Relaxed structures from a DFT study of these cases, among others:
- the reaction 1/2 Br2(g) → Br(surface) on initially bare Mo(110), after adsorbing 1.2 Br per nm²
- the reaction Br(g) → Br(surface) on initially bare Mo(110), after adsorbing 1.2 Br per nm²
- the reaction HBr(g) → Br(surface) + 1/2 H2(g) on initially bare Mo(110), after adsorbing 1.2 Br per nm²
- the removal of one surface atom as Mo(g) on initially bare Mo(110), after adsorbing 1.2 Br per nm²
- the removal of one surface atom as Mo(g) on bare Mo(110)
- the reaction 1/2 Br2(g) → Br(surface) on initially bare Mo(110), after adsorbing 3.6 Br per nm²
- the reaction Br(g) → Br(surface) on initially bare Mo(110), after adsorbing 3.6 Br per nm²
- the reaction HBr(g) → Br(surface) + 1/2 H2(g) on initially bare Mo(110), after adsorbing 3.6 Br per nm²

They can include metastable forms and reference structures, such as a clean host or a free molecule. Learned potentials proposed many of the starting structures, and made any amorphous part.

The starting surface (Mo60), relaxed in r2SCAN+rVV10 with the first 24 atoms held:
60
Lattice="10.4275 0 0 -3.7918 8.0437 0 0 0 28" pbc="T T F"
Mo 1.422 0.67 2
Mo 6.636 0.67 2
Mo -0.948 2.011 2
Mo 4.266 2.011 2
Mo 1.896 3.352 2
Mo 7.11 3.352 2
Mo -0.474 4.692 2
Mo 4.74 4.692 2
Mo -2.844 6.033 2
Mo 2.37 6.033 2
Mo 0 7.373 2
Mo 5.214 7.373 2
Mo 0 0 4.223
Mo 5.214 0 4.223
Mo 2.844 1.341 4.223
Mo 8.058 1.341 4.223
Mo 0.474 2.681 4.223
Mo 5.688 2.681 4.223
Mo -1.896 4.022 4.223
Mo 3.318 4.022 4.223
Mo 0.948 5.363 4.223
Mo 6.162 5.363 4.223
Mo -1.422 6.703 4.223
Mo 3.792 6.703 4.223
Mo 1.422 0.67 6.448
Mo 6.636 0.67 6.448
Mo -0.948 2.011 6.448
Mo 4.265 2.011 6.448
Mo 1.896 3.351 6.448
Mo 7.11 3.352 6.447
Mo -0.474 4.692 6.448
Mo 4.74 4.692 6.448
Mo -2.844 6.033 6.447
Mo 2.37 6.032 6.447
Mo 0 7.374 6.448
Mo 5.214 7.373 6.448
Mo 0 -0.001 8.682
Mo 5.214 0 8.682
Mo 2.844 1.34 8.682
Mo 8.058 1.341 8.683
Mo 0.474 2.681 8.683
Mo 5.688 2.681 8.682
Mo -1.896 4.022 8.683
Mo 3.318 4.022 8.683
Mo 0.948 5.363 8.682
Mo 6.162 5.362 8.683
Mo -1.422 6.703 8.682
Mo 3.792 6.703 8.682
Mo 1.422 0.67 10.803
Mo 6.635 0.67 10.803
Mo -0.948 2.01 10.803
Mo 4.266 2.011 10.803
Mo 1.896 3.35 10.804
Mo 7.111 3.352 10.803
Mo -0.473 4.693 10.803
Mo 4.739 4.692 10.802
Mo -2.843 6.033 10.804
Mo 2.37 6.032 10.804
Mo 0.001 7.374 10.803
Mo 5.213 7.373 10.802

The surface at one coverage (BrMo60), relaxed in r2SCAN+rVV10 with the first 24 atoms held:
61
Lattice="10.4275 0 0 -3.7918 8.0437 0 0 0 28" pbc="T T F"
Mo 1.422 0.67 2
Mo 6.636 0.67 2
Mo -0.948 2.011 2
Mo 4.266 2.011 2
Mo 1.896 3.352 2
Mo 7.11 3.352 2
Mo -0.474 4.692 2
Mo 4.74 4.692 2
Mo -2.844 6.033 2
Mo 2.37 6.033 2
Mo 0 7.373 2
Mo 5.214 7.373 2
Mo 0 0 4.223
Mo 5.214 0 4.223
Mo 2.844 1.341 4.223
Mo 8.058 1.341 4.223
Mo 0.474 2.681 4.223
Mo 5.688 2.681 4.223
Mo -1.896 4.022 4.223
Mo 3.318 4.022 4.223
Mo 0.948 5.363 4.223
Mo 6.162 5.363 4.223
Mo -1.422 6.703 4.223
Mo 3.792 6.703 4.223
Mo 1.422 0.673 6.446
Mo 6.635 0.672 6.446
Mo -0.948 2.01 6.442
Mo 1.896 3.353 6.444
Mo -0.476 4.694 6.446
Mo -2.845 6.033 6.444
Mo 2.372 6.033 6.449
Mo 0 7.373 6.442
Mo 5.212 7.372 6.449
Mo 4.266 2.011 6.454
Mo 7.109 3.351 6.453
Mo 4.742 4.688 6.451
Mo 5.207 0.002 8.686
Mo 10.423 0.002 8.674
Mo 2.83 1.325 8.664
Mo 8.059 1.347 8.686
Mo 0.475 2.683 8.679
Mo 5.687 2.684 8.695
Mo -1.874 4.022 8.664
Mo 3.321 4.015 8.698
Mo 0.95 5.367 8.674
Mo 6.166 5.356 8.698
Mo -1.424 6.704 8.679
Mo 3.793 6.701 8.675
Mo 6.664 0.609 10.806
Mo 1.428 0.681 10.788
Mo 4.281 1.982 10.833
Mo 9.468 2.016 10.809
Mo 7.123 3.32 10.833
Mo 1.89 3.353 10.788
Mo -0.485 4.693 10.788
Mo -2.84 6.04 10.787
Mo 2.367 6.024 10.812
Mo 0.004 7.385 10.808
Mo 5.223 7.371 10.812
Mo 4.711 4.755 10.851
Br 5.41 3.276 12.928

The surface at one coverage (Br3Mo60), relaxed in r2SCAN+rVV10 with the first 24 atoms held:
63
Lattice="10.4275 0 0 -3.7918 8.0437 0 0 0 28" pbc="T T F"
Mo 1.422 0.67 2
Mo 6.636 0.67 2
Mo -0.948 2.011 2
Mo 4.266 2.011 2
Mo 1.896 3.352 2
Mo 7.11 3.352 2
Mo -0.474 4.692 2
Mo 4.74 4.692 2
Mo -2.844 6.033 2
Mo 2.37 6.033 2
Mo 0 7.373 2
Mo 5.214 7.373 2
Mo 0 0 4.223
Mo 5.214 0 4.223
Mo 2.844 1.341 4.223
Mo 8.058 1.341 4.223
Mo 0.474 2.681 4.223
Mo 5.688 2.681 4.223
Mo -1.896 4.022 4.223
Mo 3.318 4.022 4.223
Mo 0.948 5.363 4.223
Mo 6.162 5.363 4.223
Mo -1.422 6.703 4.223
Mo 3.792 6.703 4.223
Mo 6.637 0.667 6.44
Mo -0.951 2.016 6.441
Mo 1.897 3.348 6.44
Mo 4.737 4.697 6.441
Mo -2.843 6.029 6.44
Mo -0.003 7.378 6.441
Mo 1.419 0.668 6.454
Mo 4.269 2.011 6.455
Mo 7.107 3.35 6.454
Mo -0.471 4.692 6.454
Mo 2.367 6.031 6.454
Mo 5.216 7.374 6.455
Mo -0.009 0.018 8.644
Mo 5.678 2.699 8.644
Mo 0.939 5.38 8.644
Mo 5.211 0 8.696
Mo 2.847 1.332 8.679
Mo 8.059 1.343 8.695
Mo 0.471 2.681 8.696
Mo -1.893 4.013 8.679
Mo 3.32 4.025 8.695
Mo 6.159 5.362 8.697
Mo -1.42 6.706 8.695
Mo 3.795 6.695 8.679
Mo 1.414 0.706 10.832
Mo 6.614 0.716 10.768
Mo 4.241 2.038 10.832
Mo 1.874 3.397 10.768
Mo 7.102 3.387 10.832
Mo -0.498 4.72 10.832
Mo -2.866 6.079 10.768
Mo 2.362 6.068 10.832
Mo 5.19 7.401 10.832
Mo -0.907 1.924 10.867
Mo 4.781 4.605 10.867
Mo 0.041 7.286 10.867
Br 3.129 0.731 12.937
Br 8.817 3.413 12.937
Br 4.077 6.094 12.937

The surface at one coverage (Br4Mo60), relaxed in r2SCAN+rVV10 with the first 24 atoms held:
64
Lattice="10.4275 0 0 -3.7918 8.0437 0 0 0 28" pbc="T T F"
Mo 1.422 0.67 2
Mo 6.636 0.67 2
Mo -0.948 2.011 2
Mo 4.266 2.011 2
Mo 1.896 3.352 2
Mo 7.11 3.352 2
Mo -0.474 4.692 2
Mo 4.74 4.692 2
Mo -2.844 6.033 2
Mo 2.37 6.033 2
Mo 0 7.373 2
Mo 5.214 7.373 2
Mo 0 0 4.223
Mo 5.214 0 4.223
Mo 2.844 1.341 4.223
Mo 8.058 1.341 4.223
Mo 0.474 2.681 4.223
Mo 5.688 2.681 4.223
Mo -1.896 4.022 4.223
Mo 3.318 4.022 4.223
Mo 0.948 5.363 4.223
Mo 6.162 5.363 4.223
Mo -1.422 6.703 4.223
Mo 3.792 6.703 4.223
Mo 1.42 0.672 6.446
Mo 6.638 0.669 6.446
Mo 4.27 2.007 6.446
Mo 9.477 2.012 6.449
Mo 1.898 3.351 6.449
Mo 7.106 3.355 6.446
Mo -0.472 4.691 6.446
Mo 4.738 4.693 6.446
Mo -2.84 6.029 6.446
Mo 2.367 6.034 6.449
Mo -0.004 7.377 6.446
Mo 5.216 7.372 6.449
Mo 5.218 0.007 8.685
Mo 2.84 1.333 8.685
Mo 8.066 1.359 8.665
Mo 0.474 2.681 8.689
Mo 5.688 2.681 8.655
Mo -1.892 4.029 8.685
Mo 3.309 4.004 8.665
Mo 0.957 5.381 8.665
Mo 6.158 5.355 8.685
Mo -1.422 6.703 8.655
Mo 3.792 6.703 8.689
Mo 6.627 8.025 8.665
Mo 1.463 0.666 10.835
Mo 6.594 0.675 10.835
Mo 4.252 2.049 10.818
Mo 9.499 1.95 10.815
Mo 7.124 3.313 10.818
Mo 1.877 3.412 10.815
Mo -0.516 4.697 10.835
Mo 4.781 4.688 10.835
Mo 2.389 5.972 10.815
Mo -2.858 6.071 10.818
Mo 0.015 7.335 10.818
Mo 5.195 7.434 10.815
Br 2.518 1.988 12.949
Br -1.569 3.374 12.949
Br 5.836 6.01 12.949
Br 1.749 7.396 12.949

The surface at one coverage (Br6Mo60), relaxed in r2SCAN+rVV10 with the first 24 atoms held:
66
Lattice="10.4275 0 0 -3.7918 8.0437 0 0 0 28" pbc="T T F"
Mo 1.422 0.67 2
Mo 6.636 0.67 2
Mo -0.948 2.011 2
Mo 4.266 2.011 2
Mo 1.896 3.352 2
Mo 7.11 3.352 2
Mo -0.474 4.692 2
Mo 4.74 4.692 2
Mo -2.844 6.033 2
Mo 2.37 6.033 2
Mo 0 7.373 2
Mo 5.214 7.373 2
Mo 0 0 4.223
Mo 5.214 0 4.223
Mo 2.844 1.341 4.223
Mo 8.058 1.341 4.223
Mo 0.474 2.681 4.223
Mo 5.688 2.681 4.223
Mo -1.896 4.022 4.223
Mo 3.318 4.022 4.223
Mo 0.948 5.363 4.223
Mo 6.162 5.363 4.223
Mo -1.422 6.703 4.223
Mo 3.792 6.703 4.223
Mo 6.635 0.673 6.429
Mo -0.947 2.01 6.437
Mo 1.895 3.351 6.438
Mo 4.739 4.695 6.429
Mo -2.843 6.032 6.437
Mo -0.001 7.373 6.438
Mo 1.419 0.676 6.464
Mo 4.266 2.007 6.455
Mo 7.111 3.349 6.455
Mo -0.477 4.698 6.464
Mo 2.37 6.029 6.454
Mo 5.216 7.371 6.455
Mo 5.673 2.713 8.642
Mo 3.777 6.734 8.642
Mo 5.207 0.004 8.681
Mo 2.847 1.332 8.676
Mo 8.059 1.348 8.682
Mo 0.474 2.681 8.705
Mo -1.892 4.013 8.676
Mo 3.312 4.026 8.681
Mo 0.951 5.354 8.676
Mo 6.163 5.37 8.682
Mo -1.422 6.703 8.705
Mo -3.788 8.035 8.676
Mo 6.606 0.734 10.736
Mo 4.71 4.755 10.736
Mo -0.925 1.965 10.774
Mo 1.916 3.305 10.775
Mo -2.821 5.987 10.774
Mo 0.02 7.326 10.775
Mo 1.397 0.722 10.924
Mo 4.279 2.033 10.914
Mo 7.081 3.353 10.917
Mo -0.499 4.744 10.924
Mo 2.383 6.055 10.914
Mo 5.185 7.375 10.917
Br 3.342 0.592 12.973
Br 8.791 3.16 12.972
Br 5.259 3.59 12.977
Br 1.446 4.613 12.973
Br 6.894 7.182 12.972
Br 3.363 7.612 12.977

The surface at one coverage (Br9Mo60), relaxed in r2SCAN+rVV10 with the first 24 atoms held:
69
Lattice="10.4275 0 0 -3.7918 8.0437 0 0 0 28" pbc="T T F"
Mo 1.422 0.67 2
Mo 6.636 0.67 2
Mo -0.948 2.011 2
Mo 4.266 2.011 2
Mo 1.896 3.352 2
Mo 7.11 3.352 2
Mo -0.474 4.692 2
Mo 4.74 4.692 2
Mo -2.844 6.033 2
Mo 2.37 6.033 2
Mo 0 7.373 2
Mo 5.214 7.373 2
Mo 0 0 4.223
Mo 5.214 0 4.223
Mo 2.844 1.341 4.223
Mo 8.058 1.341 4.223
Mo 0.474 2.681 4.223
Mo 5.688 2.681 4.223
Mo -1.896 4.022 4.223
Mo 3.318 4.022 4.223
Mo 0.948 5.363 4.223
Mo 6.162 5.363 4.223
Mo -1.422 6.703 4.223
Mo 3.792 6.703 4.223
Mo 6.636 0.67 6.425
Mo -0.948 2.011 6.442
Mo 1.896 3.351 6.425
Mo 4.74 4.692 6.442
Mo -2.844 6.033 6.425
Mo 0 7.373 6.442
Mo 1.422 0.671 6.456
Mo 4.266 2.011 6.456
Mo 7.11 3.352 6.456
Mo -0.474 4.692 6.456
Mo 2.37 6.033 6.456
Mo 5.214 7.373 6.456
Mo 2.842 1.344 8.65
Mo 5.689 2.677 8.647
Mo -1.898 4.026 8.65
Mo 0.949 5.358 8.647
Mo 3.79 6.707 8.65
Mo -3.79 8.04 8.647
Mo 5.213 0.001 8.693
Mo 8.058 1.341 8.693
Mo 0.473 2.682 8.693
Mo 3.318 4.022 8.693
Mo 6.161 5.363 8.693
Mo -1.421 6.703 8.693
Mo -0.947 2.01 10.8
Mo 4.741 4.691 10.8
Mo 0.001 7.373 10.8
Mo 1.418 0.67 10.861
Mo 6.635 0.673 10.898
Mo 4.268 2.014 10.862
Mo 1.895 3.354 10.898
Mo 7.105 3.351 10.861
Mo -0.472 4.695 10.862
Mo -2.844 6.035 10.898
Mo 2.366 6.032 10.861
Mo 5.216 7.376 10.862
Br -0.296 0.629 12.828
Br 3.138 0.716 12.819
Br 5.391 3.311 12.828
Br -1.602 3.397 12.819
Br 0.651 5.992 12.827
Br 4.086 6.078 12.819
Br 6.635 0.672 13.557
Br 1.895 3.352 13.557
Br -2.845 6.034 13.557

The surface at one coverage (Br12Mo60, net moment 0.8 μB), relaxed in r2SCAN+rVV10 with the first 24 atoms held:
72
Lattice="10.4275 0 0 -3.7918 8.0437 0 0 0 28" pbc="T T F"
Mo 1.422 0.67 2
Mo 6.636 0.67 2
Mo -0.948 2.011 2
Mo 4.266 2.011 2
Mo 1.896 3.352 2
Mo 7.11 3.352 2
Mo -0.474 4.692 2
Mo 4.74 4.692 2
Mo -2.844 6.033 2
Mo 2.37 6.033 2
Mo 0 7.373 2
Mo 5.214 7.373 2
Mo 0 0 4.223
Mo 5.214 0 4.223
Mo 2.844 1.341 4.223
Mo 8.058 1.341 4.223
Mo 0.474 2.681 4.223
Mo 5.688 2.681 4.223
Mo -1.896 4.022 4.223
Mo 3.318 4.022 4.223
Mo 0.948 5.363 4.223
Mo 6.162 5.363 4.223
Mo -1.422 6.703 4.223
Mo 3.792 6.703 4.223
Mo 6.633 0.679 6.436
Mo 4.268 2.01 6.441
Mo 9.478 2.012 6.436
Mo 1.906 3.346 6.434
Mo 7.116 3.352 6.438
Mo -0.463 4.712 6.423
Mo 4.751 4.681 6.44
Mo 5.224 7.372 6.441
Mo 1.416 0.657 6.475
Mo -2.843 6.033 6.458
Mo 2.39 6.04 6.459
Mo -0.01 7.383 6.474
Mo 8.07 1.291 8.647
Mo 0.456 2.701 8.598
Mo 8.521 3.976 8.637
Mo 0.908 5.349 8.623
Mo 3.798 6.707 8.641
Mo 5.225 0.002 8.695
Mo -0.019 0.072 8.671
Mo 2.876 1.358 8.716
Mo 5.707 2.67 8.689
Mo 3.339 4.017 8.681
Mo 6.142 5.367 8.661
Mo -1.398 6.679 8.767
Mo -0.349 4.594 10.742
Mo 2.309 6.072 10.74
Mo 6.646 0.686 10.832
Mo 1.488 0.928 10.781
Mo 4.36 2.011 10.848
Mo 7.234 3.238 10.792
Mo 1.942 3.389 10.827
Mo 4.672 4.632 10.829
Br 7.055 6.552 10.778
Mo -0.972 2.13 10.933
Mo 0.041 7.363 10.965
Br 4.181 6.783 12.384
Br 0.715 5.565 12.932
Br 2.341 0.025 13.047
Br 3.453 3.358 12.98
Br 6.979 4.435 13.121
Br 5.812 0.98 13.398
Br -0.707 1.784 13.429
Mo 7.298 2.521 14.789
Br 5.154 5.255 16.24
Mo 6.149 3.051 16.518
Br -1.848 4.077 16.473
Br 4.082 1.778 16.606
Br 7.555 0.801 16.724

The surface at one coverage (Br12Mo60, net moment 2.3 μB), relaxed in r2SCAN+rVV10 with the first 24 atoms held:
72
Lattice="10.4275 0 0 -3.7918 8.0437 0 0 0 28" pbc="T T F"
Mo 1.422 0.67 2
Mo 6.636 0.67 2
Mo -0.948 2.011 2
Mo 4.266 2.011 2
Mo 1.896 3.352 2
Mo 7.11 3.352 2
Mo -0.474 4.692 2
Mo 4.74 4.692 2
Mo -2.844 6.033 2
Mo 2.37 6.033 2
Mo 0 7.373 2
Mo 5.214 7.373 2
Mo 0 0 4.223
Mo 5.214 0 4.223
Mo 2.844 1.341 4.223
Mo 8.058 1.341 4.223
Mo 0.474 2.681 4.223
Mo 5.688 2.681 4.223
Mo -1.896 4.022 4.223
Mo 3.318 4.022 4.223
Mo 0.948 5.363 4.223
Mo 6.162 5.363 4.223
Mo -1.422 6.703 4.223
Mo 3.792 6.703 4.223
Mo 1.415 0.678 6.446
Mo 4.259 2.024 6.438
Mo 9.473 2.008 6.42
Mo -0.472 4.682 6.446
Mo 4.746 4.695 6.425
Mo 2.376 6.02 6.438
Mo -0.001 7.372 6.432
Mo 6.621 0.663 6.46
Mo 7.111 3.349 6.458
Mo 1.894 3.351 6.457
Mo -2.828 6.041 6.463
Mo 5.212 7.376 6.458
Mo 5.242 0.013 8.64
Mo 10.423 0.005 8.646
Mo 8.532 4.016 8.646
Mo 2.852 1.324 8.65
Mo 8.08 1.351 8.691
Mo 0.487 2.687 8.71
Mo 5.676 2.683 8.656
Mo 3.312 4.019 8.695
Mo 0.94 5.379 8.651
Mo 6.149 5.357 8.674
Mo -1.439 6.696 8.689
Mo 3.786 6.692 8.655
Mo 6.733 0.715 10.806
Mo 4.2 1.943 10.791
Mo 7.082 3.366 10.837
Mo 2.275 6.026 10.79
Mo 7.522 6.005 10.758
Mo 5.207 7.344 10.838
Mo 1.413 0.728 10.897
Mo -0.899 2.035 10.85
Mo 1.911 3.358 10.873
Mo -0.435 4.648 10.897
Mo 4.713 4.68 10.875
Br 0.239 7.486 11.767
Br -2.176 4.667 12.822
Br -3.474 7.417 12.823
Br 6.073 2.089 12.893
Br 3.579 7.379 12.896
Br 2.577 1.914 12.966
Br 1.223 4.792 12.965
Br 4.69 4.668 13.476
Br -0.887 2.04 13.734
Mo 7.434 1.047 15.014
Br 5.271 0.025 15.671
Br 7.169 3.124 16.221
Br 5.073 7.563 16.22
